## zirconium tin platinum sulfide ZrSnPtS6 in P3m1, +1.5% shear strain between [11-20] and [1-100]
r2SCAN+D3(BJ) results
lowest optical phonon frequency at Γ (imaginary shown as negative): 24.40 cm-1

## Ga2In2NSb3 in P3m1, +1.2% shear strain between [11-20] and [0001]
PET-MAD-S 1.6 (machine-learned potential) results
lowest optical phonon frequency at Γ (imaginary shown as negative): 31.84 cm-1